First-principles data

Task: estimate the PET-MAD-S 1.6+D3(BJ) (machine-learned potential) result for NaSb (#14) ((100) biaxial strain, ε = -2.4%).
Answer: total energy per atom referenced to zero strain 6.004 meV/atom and average in-plane stress (tensile positive) -1.467 GPa

Task: estimate the GFN1-xTB (tight binding) result for ordered Ge0.7Si0.3 (#160) (+1.6% (10-10) biaxial strain, out-of-plane dimension fixed).
Answer: total energy per atom referenced to zero strain 6.205 meV/atom and average in-plane stress (tensile positive) 2.498 GPa

Task: estimate the MACE-MPA-0+D3(BJ) (machine-learned potential) result for ordered Sn0.5Ge1.5SiN4 (#6) ((010) biaxial strain, ε = +1%).
Answer: total energy per atom referenced to zero strain 2.702 meV/atom and average in-plane stress (tensile positive) 3.422 GPa

Task: estimate the PET-OMAD-S (machine-learned potential) result for InGa2PBi2 (#119) ((001) biaxial strain, ε = -3%).
Answer: total energy per atom referenced to zero strain 8.829 meV/atom and average in-plane stress (tensile positive) -1.625 GPa

Q: What does PET-OMAD-S+D3(BJ) (machine-learned potential) give for TaNbO5 (#10) ((010) biaxial strain, ε = -0.5%)?
A: The total energy per atom referenced to zero strain is 0.964 meV/atom and the average in-plane stress (tensile positive) is -2.577 GPa.

Task: estimate the PET-OMat-S (machine-learned potential) result for Ga4Al3P7 (#160) ((0001) biaxial strain, ε = -1%).
Answer: total energy per atom referenced to zero strain 2.385 meV/atom and average in-plane stress (tensile positive) -1.868 GPa

Q: What does PET-MAD-S 1.6 (machine-learned potential) give for ZrTa3Nb4N8 (#156) ((0001) biaxial strain, ε = +0.5%)?
A: The total energy per atom referenced to zero strain is 1.024 meV/atom and the average in-plane stress (tensile positive) is 2.997 GPa.

Q: What does rigid-ion Morse (force field) give for MgO (#223) ((001) biaxial strain, ε = -1%)?
A: The total energy per atom referenced to zero strain is 1.698 meV/atom and the average in-plane stress (tensile positive) is -1.826 GPa.

Q: What does PBEsol+D3(BJ) give for MgSeO4 (#63) ((001) biaxial strain, ε = +3%)?
A: The total energy per atom referenced to zero strain is 10.93 meV/atom and the average in-plane stress (tensile positive) is 4.832 GPa.

Q: What does PBEsol give for In (#220) ((001) biaxial strain, ε = -2%) (remark: doubtful)?
A: The total energy per atom referenced to zero strain is 3.345 meV/atom.

Task: estimate the MACE-MPA-0 (machine-learned potential) result for TiNiAl2 (#139) (uniaxial [001] strain of +4.5%, laterally clamped).
Answer: total energy per atom referenced to zero strain 14.84 meV/atom and σ (uniaxial, tension positive) 7.051 GPa

Q: What does PBE give for PbPt2S2Te (P-4m2) (+1.6% biaxial strain in the (100) plane, other dimensions held)?
A: The total energy per atom referenced to zero strain is 4.445 meV/atom and the average in-plane stress (tensile positive) is 1.726 GPa.

Task: estimate the PBE result for Ti2Ta2NbCo5 (P4/mmm) (+3% biaxial strain in the (110) plane) (remark: doubtful).
Answer: total energy per atom referenced to zero strain 10.88 meV/atom

Q: What does MACE-MPA-0+D3(BJ) (machine-learned potential) give for ordered WS0.75Se1.25 (#6) (sheared by +2.4% between the [010] and [001] axes)?
A: The total energy per atom referenced to zero strain is 0.598 meV/atom and the shearing stress is 0.371 GPa.

Task: estimate the PBE result for ordered Sn0.375Si0.125Ge0.5 (#156) ((11-20) biaxial strain, ε = -0.5%).
Answer: total energy per atom referenced to zero strain 0.100 meV/atom and average in-plane stress (tensile positive) -0.144 GPa

Q: What does SevenNet-0+D3(BJ) (machine-learned potential) give for Pb2BiTaO6 (#38) (sheared by +1.12% between the [001] and [100] axes)?
A: The total energy per atom referenced to zero strain is 0.012 meV/atom and the shearing stress is 0.023 GPa.

Q: What does CHGNet 0.3.0 (machine-learned potential) give for α-MoSi2 ((110) biaxial strain, ε = +2%)?
A: The total energy per atom referenced to zero strain is 7.119 meV/atom and the average in-plane stress (tensile positive) is 3.696 GPa.

Q: What does MEAM (force field) give for Co2Pd (#164) (uniaxial [0001] strain of +1.5%, laterally clamped)?
A: The total energy per atom referenced to zero strain is 3.589 meV/atom and the σ (uniaxial, tension positive) is 6.040 GPa.

Task: estimate the MACE-MPA-0 (machine-learned potential) result for ordered NbAs0.5P1.5 (#8) (-1.5% axial strain in the [001] direction).
Answer: total energy per atom referenced to zero strain 2.268 meV/atom and σ (uniaxial, tension positive) -2.879 GPa

Q: What does MACE-MPA-0 (machine-learned potential) give for cubic BaZrO3 (#221) ((001) biaxial strain, ε = +1.5%)?
A: The total energy per atom referenced to zero strain is 6.571 meV/atom and the average in-plane stress (tensile positive) is 4.403 GPa.

Q: What does PBEsol give for ferroelectric orthorhombic HfO2 (+1.5% (001) biaxial strain, out-of-plane dimension fixed)?
A: The total energy per atom referenced to zero strain is 8.130 meV/atom and the average in-plane stress (tensile positive) is 7.840 GPa.

Task: estimate the PET-OMAD-S (machine-learned potential) result for ordered GaAs0.6Sb0.4 (#8) ((001) biaxial strain, ε = -2.25%).
Answer: total energy per atom referenced to zero strain 8.213 meV/atom and average in-plane stress (tensile positive) -2.424 GPa

Q: What does PBE give for α-Zn3P2 (#137) (+1.6% (001) biaxial strain, out-of-plane dimension fixed)?
A: The total energy per atom referenced to zero strain is 4.044 meV/atom and the average in-plane stress (tensile positive) is 2.248 GPa.

Q: What does rev-vdW-DF2 give for MoSeS (P-3m1) (-1.5% uniaxial strain along [11-20], other dimensions held)?
A: The total energy per atom referenced to zero strain is 3.002 meV/atom and the σ (uniaxial, tension positive) is -3.191 GPa.

Task: estimate the CHGNet 0.3.0 (machine-learned potential) result for HfSnTe4 (I-4) (-2.4% biaxial strain in the (001) plane) (remark: doubtful: it relaxed to a cell whose proportions differ from the given one's by over 8%).
Answer: total energy per atom referenced to zero strain 2.061 meV/atom and average in-plane stress (tensile positive) -0.298 GPa

Task: estimate the PET-OMAD-S (machine-learned potential) result for chalcopyrite CuGaSe2 (#122) ((001) biaxial strain, ε = -0.8%).
Answer: total energy per atom referenced to zero strain 0.639 meV/atom and average in-plane stress (tensile positive) -0.597 GPa

Q: What does PET-OMat-S (machine-learned potential) give for ordered Ta0.5Nb0.5C (#12) (uniaxial [001] strain of +1.6%, laterally clamped)?
A: The total energy per atom referenced to zero strain is 4.488 meV/atom and the σ (uniaxial, tension positive) is 7.794 GPa.

Q: What does MACE-MPA-0 (machine-learned potential) give for ordered InTe0.5S0.5 (#46) (+2% axial strain in the [100] direction) (remark: doubtful: it relaxed to a cell whose proportions differ from the given one's by over 8%)?
A: The total energy per atom referenced to zero strain is 1.847 meV/atom and the σ (uniaxial, tension positive) is 0.920 GPa.

Task: estimate the PBE+D3(BJ) result for W2SeTe3 (P3m1) (-2.4% biaxial strain in the (0001) plane).
Answer: total energy per atom referenced to zero strain 15.77 meV/atom and average in-plane stress (tensile positive) -4.718 GPa

Task: estimate the LDA result for NaNbO3 (#33) ((001) biaxial strain, ε = +3%) (remark: doubtful).
Answer: total energy per atom referenced to zero strain 11.78 meV/atom and average in-plane stress (tensile positive) 5.326 GPa

Q: What does MACE-MPA-0 (machine-learned potential) give for low-temperature 2H-BaMnO3 (uniaxial [0001] strain of +1%, laterally clamped)?
A: The total energy per atom referenced to zero strain is 0.991 meV/atom and the σ (uniaxial, tension positive) is 2.161 GPa.

Q: What does PET-OMat-S (machine-learned potential) give for ZnSe ((111) biaxial strain, ε = +3%)?
A: The total energy per atom referenced to zero strain is 14.99 meV/atom and the average in-plane stress (tensile positive) is 3.205 GPa.